When C20H8Se2 in P21/c is calculated with SevenNet-0+D3(BJ) (machine-learned potential) (remark: doubtful: it relaxed to a cell whose proportions differ from the given one's by over 8%; without LO-TO splitting), the highest-frequency Γ mode without LO–TO splitting is 3215 cm⁻¹.
When LiYbAu2P2 in P-3m1 is calculated with PBEsol (remark: without LO-TO splitting), the highest-frequency Γ mode without LO–TO splitting is 294 cm⁻¹.
When K2CaH4 in I4/mmm is calculated with PBEsol (remark: without LO-TO splitting), the highest-frequency Γ mode without LO–TO splitting is 1287 cm⁻¹.
We ran PET-OMat-S (machine-learned potential) on Mn4AuC2As in P-6m2 (remark: without LO-TO splitting) and found that its highest-frequency Γ mode without LO–TO splitting is 577 cm⁻¹.
When MnCuSi2 in P21 is calculated with PET-OMat-S (machine-learned potential) (remark: without LO-TO splitting), the highest-frequency Γ mode without LO–TO splitting is 444 cm⁻¹.
We ran SevenNet-0 (machine-learned potential) on Ge3Nb3N4O6 in Amm2 (remark: without LO-TO splitting) and found that its highest-frequency Γ mode without LO–TO splitting is 660 cm⁻¹.
We ran HISS on Ba4Pd in Pm-3m (remark: without LO-TO splitting) and found that its highest-frequency Γ mode without LO–TO splitting is 87 cm⁻¹.
We ran PET-OMat-S (machine-learned potential) on YIn3C3 in P63/mmc (remark: without LO-TO splitting) and found that its highest-frequency Γ mode without LO–TO splitting is 550 cm⁻¹.
When Sc2Ti2PSb in I4mm is calculated with SevenNet-l3i5 (machine-learned potential) (remark: without LO-TO splitting), the highest-frequency Γ mode without LO–TO splitting is 289 cm⁻¹.
We ran MACE-MPA-0 (machine-learned potential) on ordered Ge0.8Si0.2C in Cm (remark: without LO-TO splitting) and found that its highest-frequency Γ mode without LO–TO splitting is 830 cm⁻¹.
We ran PET-OMat-S (machine-learned potential) on SnWS4 in Pmma (remark: without LO-TO splitting) and found that its highest-frequency Γ mode without LO–TO splitting is 436 cm⁻¹.
When Ta6HgAu in P4/mmm is calculated with PET-OMAD-S (machine-learned potential) (remark: without LO-TO splitting), the highest-frequency Γ mode without LO–TO splitting is 180 cm⁻¹.
We ran SevenNet-l3i5 (machine-learned potential) on V3NbMn2 in P4/mmm (remark: without LO-TO splitting) and found that its highest-frequency Γ mode without LO–TO splitting is 274 cm⁻¹.
When Hf2AlC MAX phase in P63/mmc is calculated with optB88-vdW (remark: without LO-TO splitting), the highest-frequency Γ mode without LO–TO splitting is 590 cm⁻¹.
We ran PBEsol on LaAg3Sb2 in P-3m1 (remark: without LO-TO splitting) and found that its highest-frequency Γ mode without LO–TO splitting is 152 cm⁻¹.
When Eu2NiCuAs2 in P-6m2 is calculated with MACE-MPA-0 (machine-learned potential) (remark: without LO-TO splitting), the highest-frequency Γ mode without LO–TO splitting is 225 cm⁻¹.
When Cd7MgSeTe7 in R3m is calculated with SevenNet-0 (machine-learned potential) (remark: without LO-TO splitting), the highest-frequency Γ mode without LO–TO splitting is 250 cm⁻¹.
We ran PET-OMat-S (machine-learned potential) on B2Al5As4Sb3 in R3m (remark: without LO-TO splitting) and found that its highest-frequency Γ mode without LO–TO splitting is 538 cm⁻¹.
When MgTaAu6 in P4/mmm is calculated with r2SCAN (remark: without LO-TO splitting), the highest-frequency Γ mode without LO–TO splitting is 207 cm⁻¹.
We ran PBEsol on CsCuTlBi in R3m (remark: without LO-TO splitting) and found that its highest-frequency Γ mode without LO–TO splitting is 145 cm⁻¹.
We ran PET-MAD-S 1.6+D3(BJ) (machine-learned potential) on Al2Ga2SSe5 in Cm (remark: without LO-TO splitting) and found that its highest-frequency Γ mode without LO–TO splitting is 410 cm⁻¹.
When BaSc2FeO6 in R-3 is calculated with PET-OMat-S (machine-learned potential) (remark: without LO-TO splitting), the highest-frequency Γ mode without LO–TO splitting is 586 cm⁻¹.
When Pt5Ni4Ag in P4/mmm is calculated with PET-OMat-S (machine-learned potential) (remark: without LO-TO splitting), the highest-frequency Γ mode without LO–TO splitting is 235 cm⁻¹.
When FeRh4Zn2Sn in P4/mmm is calculated with MACE-MPA-0 (machine-learned potential) (remark: without LO-TO splitting), the highest-frequency Γ mode without LO–TO splitting is 216 cm⁻¹.